Task: estimate the DFT-r2SCAN result for the (230) surface of InAl3P4 (Pmn21).
Answer: E$_{surf}$ 0.86 J/m^2

Q: What does DFT-r2SCAN give for tetragonal tungsten bronze K$_3$Li$_2$Nb$_5$O$_{15}$ (No. 100)?
A: The E$_f$ is -2.77 eV atom⁻¹.

Q: What does Boltzmann equation in the hybrid HSE06, with Zr's mass set to 178.5 give for O9 Ta2 Zr2 (No. 38) (temperature: 300, mass of: Zr, mass: 178.5)?
A: The HSE06 Boltzmann-transport mean phonon thermal conductivity at room temperature with mass substitution on one element is 8.59 W m⁻¹ K⁻¹, the maximum directional κ$_{lat}$ at room temperature from the phonon BTE with HSE06 force constants and an artificial mass for one element is 12.29 W m⁻¹ K⁻¹, the lowest directional κ$_L$ at room temperature from the HSE06 phonon Boltzmann transport equation with one element's mass modified is 3.80 W m⁻¹ K⁻¹, the κ$_{ph}$ along the most conductive direction divided by κ$_{ph}$ along the least conductive at room temperature (Peierls–Boltzmann equation, HSE06, one element's mass artificially changed) is 3.23, the average κ$_L$ without isotope scattering at room temperature (HSE06 BTE, one element's mass modified) is 8.64 W m⁻¹ K⁻¹ and the mean frequency-normalised phonon broadening at room temperature from HSE06 Boltzmann transport with one element's atomic mass artificially changed is 2.17 %.

Q: What does DFT-r2SCAN give for Al3 B6 Cu8 Ni12 (No. 225)?
A: The ρ$_{calc}$ is 7.75 g/cc, the energy above the lowest-energy combination of other phases is 87 meV/atom, the energy of cohesion is 4.86 eV atom⁻¹ and the DOS at E$_F$ is 0.43 per eV per atom.

Task: estimate the DFT-r2SCAN result for the (103) facet of As1 Sc3 Se2 (No. 71).
Answer: E$_{surf}$ 0.60 J/m^2

Task: estimate the r2SCAN, with independent particles result for B4 Os1 Re1 (No. 51).
Answer: film extinction coefficient at 193 nm 2.30, thin-film refractive index (n) at λ = 193 nm 2.34 and film thickness required to reach an optical density of 3 at 193 nm 45 nm

Q: What does DFT-r2SCAN give for c-trizirconium tetranitride (No. 220)?
A: The λ (r2SCAN, 0.1 holes/atom) is 0.60, the logarithmic average phonon frequency ω$_{log}$ at 0.1 holes per atom in r2SCAN is 32.6 meV, the superconducting T$_c$ from an anisotropic r2SCAN calculation at a hole concentration of 0.1 per atom is 7.7 K and the superconducting critical temperature T$_c$ at a hole concentration of 0.1 per atom in r2SCAN is 7.4 K.

Task: estimate the DFT-r2SCAN result for Al2 Cu8 Si1 (No. 12).
Answer: ρ$_{calc}$ 7.43 g/cc, energy above the lowest-energy combination of other phases 32 meV/atom, energy of cohesion 4.05 eV atom⁻¹ and DOS at E$_F$ 0.25 per eV per atom

Q: What does DFT-r2SCAN give for Ca2 Pd2 Sn1 (No. 15)?
A: The modulus of elasticity in shear is 25 GPa and the Young's modulus E is 65 GPa.

Task: estimate the DFT-HSE06 result for H1 O1 Sc1 (No. 14).
Answer: calculated bandgap energy 4.73 eV

Task: estimate the r2SCAN+rVV10 result for Ag2 Cu2 Sn1 (No. 11).
Answer: ρ$_{calc}$ 9.73 g/cc, energy above the lowest-energy combination of other phases 86 meV/atom, energy of cohesion 3.53 eV atom⁻¹ and DOS at E$_F$ 0.26 per eV per atom

Task: estimate the DFT-PBEsol result for TaBi7H2 (C2/m).
Answer: V/N 27.5 Å^3/atom

Q: What does DFT-HSE06 give for Cd2 La1 P3 Zn1 (No. 194)?
A: The calculated bandgap energy is 1.27 eV.

Task: estimate the r2SCAN+rVV10 result for Ag2 Ba1 Sn1 Te4 (No. 121).
Answer: V/N 33.4 Å^3/atom

Task: estimate the DFT-r2SCAN result for Ac2 O7 Pr1 Rh1 (No. 63).
Answer: V/N 15.0 Å^3/atom

Task: estimate the r2SCAN+U result for Cs1 Cu3 O2 (No. 164) (temperature: 300).
Answer: κ$_L$ along c at room temperature (r2SCAN+U, phonon BTE) 0.49 W m⁻¹ K⁻¹

Task: estimate the DFT-r2SCAN result for Li2NbSbO6 (R3).
Answer: E$_f$ -2.31 eV atom⁻¹

Q: What does DFT-r2SCAN give for the (11-28) facet of B8 Sc1 V3 (No. 191)?
A: The E$_{surf}$ is 2.69 J/m^2.

Q: What does AMSET without the carriers' screening of phonons (r2SCAN's bands fitted to HSE06's, with spin-orbit coupling) give for Hf1 Se4 Sn2 (No. 55) (temperature: 900, bands: hse06, carriers: electrons, doping: 19)?
A: The Seebeck coefficient calculated with AMSET at 900 K and an electron concentration of 10¹⁹ cm⁻³ is -525 μV K⁻¹, the (S²σ)_max (n-type, T = 900 K, AMSET) is 15.8 μW/(cm K²), the (S²σ)_max along the best-performing axis (n-type, T = 900 K, AMSET) is 43.7 μW/(cm K²), the AMSET n-type PF_best/PF_worst at 900 K and the optimal doping for the best axis is 24.3 and the peak n-type ZT at 900 K with an assumed lattice thermal conductivity is 0.98.

Task: estimate the r2SCAN+rVV10 result for silver astatide (AgAt) (No. 216).
Answer: E$_f$ -0.09 eV atom⁻¹

Task: estimate the r2SCAN with the gap of HSE06, with independent particles result for chalcopyrite BeCN$_2$.
Answer: largest principal refractive index in the long-wavelength limit 2.11 and single-oscillator energy E$_0$ 12.6 eV

Q: What does HSE06, on the structure from r2SCAN, of the electrons alone, at long wavelengths give for La2Ti4O11 (P63)?
A: The birefringence Δn calculated with HSE06 is 0.044 and the n$_{HSE06}$ is 2.319.

Task: estimate the DFT-r2SCAN result for Ba3 La4 O9 (No. 146).
Answer: hydrostatic piezoelectric coefficient d$_h$ 3.5 pC/N, minimum principal strain per unit electric field along the polar axis -2.2 pC/N, highest piezoelectric charge constant in shear 11.0 pC/N and max. thickness-shear k² 1.5 %

Task: estimate the DFT-r2SCAN result for In1 Mg1 Zr6 (No. 225).
Answer: compression modulus 91 GPa

Task: estimate the HSE06, on the structure from r2SCAN+U, of the electrons alone, at long wavelengths result for Cu2 O8 Ti3 (No. 12).
Answer: n$_{max}$ − n$_{min}$ 0.277 and real part of the refractive index 2.246

Task: estimate the AMSET without the carriers' screening of phonons (r2SCAN's bands fitted to HSE06's, with spin-orbit coupling) result for Ca6 H1 N1 Sn2 (No. 225) (temperature: 600, bands: hse06, carriers: holes, doping: 19).
Answer: p-type carrier mobility at 600 K computed with AMSET 32 cm2/V·s, AMSET-calculated p-type mobility at 600 K along the axis with the second-highest mobility 32 cm2/V·s, POP share of the total hole scattering rate at 600 K (pure crystal) 94 %, 1/τ$_{POP}$ (holes, pure crystal, 600 K) 106.4 per ps, AMSET-calculated mobility at 600 K for a hole concentration of 10¹⁹ cm⁻³ 28 cm2/V·s and AMSET-predicted p-type electrical conductivity at a carrier density of 10¹⁹ cm⁻³ and T = 600 K 45 S/cm

Q: What does r2SCAN with the gap of HSE06, with independent particles give for ordered In$_{0.8}$Ga$_{0.2}$N (No. 4)?
A: The film extinction coefficient at 193 nm is 1.25 and the thin-film refractive index (n) at λ = 193 nm is 2.25.

Task: estimate the TASK result for In2 O7 Zn4 (No. 194).
Answer: calculated offset of the lowest direct gap above the band gap from the TASK meta-GGA 0.00 eV

Task: estimate the revTPSS result for Ho3Mn2Cu7 (R-3m).
Answer: E$_f$ -0.11 eV atom⁻¹

Q: What does DFT-PBEsol give for β-molybdenum digermanide (No. 139)?
A: The E$_f$ is -0.24 eV atom⁻¹.

Task: estimate the r2SCAN+U result for Cu7 Na9 O8 (No. 38) (temperature: 300).
Answer: κ$_L$ along c at room temperature (r2SCAN+U, phonon BTE) 2.20 W m⁻¹ K⁻¹

Task: estimate the HSEsol, of the electrons alone, at long wavelengths result for As2 Mg4 Te1 (No. 227).
Answer: n$_{max}$ − n$_{min}$ 0.000 and real part of the refractive index 2.576